Computed values

aqueous-phase deprotonation [Ga(C2H3N3)2(H2O)4]³⁺ → [Ga(C2H3N3)2(OH)(H2O)3]²⁺ + H⁺, ligand, in any protonation state: 1,2,4-triazole / LC-ωPBE-D3(BJ)/SMD//B3LYP-D4 with no outer waters and a literature proton hydration energy (remark: the same calculation in ωB97M-V/SMD missed its lab check; the method's mean absolute error on like measurements is 4.1 log units) / pKa at 25 °C -0.1
reaction [Au(C5H7O2)(H2O)](aq) ⇌ [Au(C5H7O2)(OH)]⁻(aq) + H⁺(aq), ligand, in any protonation state: acetylacetonate / ωB97M-V/SMD//B3LYP-D4 with 12 explicit outer waters plus a DLPNO-CCSD(T) correction found without them (remark: the same calculation in ωB97M-V/SMD missed its lab check; the method's mean absolute error on like measurements is 1.9 log units) / pKa at 25 °C 8.7
reaction [Y(C2H6O7P2)(H2O)7]⁺ ⇌ [Y(C2H5O7P2)(H2O)6] + H2O + H⁺ in aqueous solution, ligand, in any protonation state: 1-hydroxyethane-1,1-diphosphonate / LC-ωPBE-D3(BJ)/SMD//B3LYP-D4 with no outer waters and a literature proton hydration energy (remark: the same calculation in ωB97M-V/SMD missed its lab check; the method's mean absolute error on like measurements is 4.1 log units) / pKa at 25 °C 4.1
reaction [Ce(C2HO4)(H2O)7]²⁺ ⇌ [Ce(C2O4)(H2O)7]⁺ + H⁺ in aqueous solution, ligand, in any protonation state: oxalate / PBE0-D3(BJ)/SMD//B3LYP-D4 with 12 explicit outer waters (remark: the same calculation in ωB97M-V/SMD missed its lab check; the method's mean absolute error on like measurements is 2.2 log units) / pKa at 25 °C -0.6
the aqueous equilibrium [Ca(C2H6O7P2)(H2O)5] + H2O ⇌ [Ca(C2H5O7P2)(H2O)6]⁻ + H⁺, ligand, in any protonation state: 1-hydroxyethane-1,1-diphosphonate / ωB97M-V/SMD//B3LYP-D4 with no outer waters and a literature proton hydration energy (remark: this method missed its lab check; the method's mean absolute error on like measurements is 4.1 log units) / pKa at 25 °C 9.0 / standard Gibbs energy of reaction at 25 °C 51.5 kJ/mol
reaction [Sc(C6H6O7)(H2O)4]⁺(aq) ⇌ [Sc(C6H5O7)(H2O)4](aq) + H⁺(aq), ligand, in any protonation state: citrate / PBE0-D3(BJ)/SMD//B3LYP-D4 with no outer waters and a literature proton hydration energy (remark: the same calculation in ωB97M-V/SMD missed its lab check; the method's mean absolute error on like measurements is 4.1 log units) / pKa at 25 °C 1.9
reaction [Ba(H3SiO4)(H2O)8]⁺(aq) ⇌ [Ba(H2SiO4)(H2O)8](aq) + H⁺(aq), ligand, in any protonation state: silicate / LC-ωPBE-D3(BJ)/SMD//B3LYP-D4 with no outer waters and a literature proton hydration energy (remark: the same calculation in ωB97M-V/SMD missed its lab check; the method's mean absolute error on like measurements is 4.1 log units) / pKa at 25 °C 17.9
reaction [Pb(C2HO4)(H2O)2]⁺(aq) ⇌ [Pb(C2O4)(H2O)2](aq) + H⁺(aq), ligand, in any protonation state: oxalate / LC-ωPBE-D3(BJ)/SMD//B3LYP-D4 with no outer waters and a literature proton hydration energy (remark: the same calculation in ωB97M-V/SMD missed its lab check; the method's mean absolute error on like measurements is 4.1 log units) / pKa at 25 °C 0.3
reaction [Au(C2H4NO2)(H2O)](aq) ⇌ [Au(C2H4NO2)(OH)]⁻(aq) + H⁺(aq), ligand, in any protonation state: glycinate / PBE0-D3(BJ)/SMD//B3LYP-D4 with 12 explicit outer waters (remark: the same calculation in ωB97M-V/SMD missed its lab check; the method's mean absolute error on like measurements is 2.2 log units) / pKa at 25 °C 4.6
the aqueous equilibrium [Fe(C2H8N2)(H2O)4]²⁺ ⇌ [Fe(C2H8N2)(OH)(H2O)3]⁺ + H⁺, ligand, in any protonation state: ethylenediamine / PBE0-D3(BJ)/SMD//B3LYP-D4 with no outer waters and a literature proton hydration energy (remark: the same calculation in ωB97M-V/SMD missed its lab check; the method's mean absolute error on like measurements is 4.1 log units) / pKa at 25 °C 11.6
aqueous-phase deprotonation [Bi(C2H8N2)(H2O)5]³⁺ → [Bi(C2H8N2)(OH)(H2O)4]²⁺ + H⁺, ligand, in any protonation state: ethylenediamine / r²SCAN-D4/SMD//B3LYP-D4 with 12 explicit outer waters (remark: the same calculation in ωB97M-V/SMD missed its lab check; the method's mean absolute error on like measurements is 2.6 log units) / pKa at 25 °C -1.3
reaction [La(C2H6O7P2)(H2O)6]⁺ ⇌ [La(C2H5O7P2)(H2O)5] + H2O + H⁺ in aqueous solution, ligand, in any protonation state: 1-hydroxyethane-1,1-diphosphonate / PBE0-D3(BJ)/SMD//B3LYP-D4 with no outer waters and a literature proton hydration energy (remark: the same calculation in ωB97M-V/SMD missed its lab check; the method's mean absolute error on like measurements is 4.1 log units) / pKa at 25 °C 7.2